First-principles data

crystal, space group, case, method, remark, formation energy [eV per atom]
tetragonal Te1 Zr1, P4/nmm, -, PET-MAD-S 1.6+D3(BJ) (machine-learned potential), -, -1.07
orthorhombic Ba1 Bi2 Ca1 Zn1, Cmc21, -, DFT (PBEsol), -, -0.74
monoclinic Hf2 S2 Se4 Zr1, C2/m, "freestanding sheet, 1 layer", rVV10, -, -1.33
monoclinic Ge1 Si3 Sn6, Cm, -, PET-OMAD-S (machine-learned potential), -, 0.09
tetragonal Ca1 Sn2 Y1, P4/mmm, -, PET-MAD-S 1.6 (machine-learned potential), -, -0.74
tetragonal Hf1 O6 Sc1 Ta1, P42nm, -, MACE-MPA-0 (machine-learned potential), -, -3.47
monoclinic Cu4 Ge2 S3 Se1 Te4 Zn2, Cm, -, DFT (r2SCAN), -, -0.33
monoclinic Cd6 Mg1 S8 Zn1, Pm, -, DFT (r2SCAN), doubtful: it includes the strain energy of another functional's geometry, -0.91